Cs3InSe3 (C2/m, #12) by r2SCAN+rVV10 -> field gradient Vzz (In) 9.99 ×10²¹ V/m², field gradient's asymmetry (In) 0.56, quadrupole coupling size (In) 187 MHz, highest NQR line (In) 30.3 MHz
Hf2Ta5Fe6 (R-3m, #166) by r2SCAN -> states at the Fermi level 0.77 per eV per atom
Lu(SeO3)F (P21/c, #14) by r2SCAN -> mean Bader basin volume (Lu) 11.5 Å³, mean Bader basin volume (Se) 13.3 Å³, mean Bader basin volume (O) 13.5 Å³, mean Bader basin volume (F) 12.3 Å³
Cs3PbCe3Te8 (R-3m, #166) by r2SCAN+rVV10 -> magnetisation 0.018 T, spin polarisation at Fermi level 96 %
Rb2HgBr3Cl (Immm, #71) by r2SCAN+rVV10 -> mean Bader basin volume (Rb) 30.2 Å³, mean Bader basin volume (Hg) 19.6 Å³, mean Bader basin volume (Br) 42.0 Å³, mean Bader basin volume (Cl) 30.4 Å³
Cs2LiY(BH4)6 (Fm-3, #202) by r2SCAN shifted to the HSE06 gap -> refractive index at long wavelengths 1.67, electronic permittivity 2.79, refractive index at 589 nm 1.69, Abbe number 42, onset of direct absorption at 1 per μm 6.29 eV, computed onset above band gap 0.00 eV
Sr2Ni4SbAs3 (P-4m2, #115) by r2SCAN -> reflectance (450 nm) 29 %, reflectance (550 nm) 40 %, reflectance (633 nm) 48 %, reflectance (650 nm) 50 %
TiAuGa2 (Cmcm, #63) by r2SCAN -> states at the Fermi level 0.25 per eV per atom